DFT results

NiSi2, A step (close-packed, with a square microfacet) on the (111) surface, fluorite structure, unreconstructed, one layer high / PBEsol (remark: the same calculation in r2SCAN+rVV10 missed its lab check) / line energy of an isolated step (extrapolated from terraces 5.5 to 15.4 Å wide): 206.1 meV/Å